| formula | space group | case | theory | surface energy per unit area [J/m2] |
|---|---|---|---|---|
| ScRh₃B (310) surface | Pm3̄m, #221 | - | r2SCAN+rVV10 | 2.65 |
| CaLaPd₄Si₄ (104) surface | P4/mmm, #123 | - | r²SCAN | 1.22 |
| δ-Ni₂Al₃ (112̄0) surface | P3̄m1, #164 | no spin | r²SCAN | 1.88 |
| Ta₄V₉ (112̄0) surface | R3̄m, #166 | - | r²SCAN | 2.66 |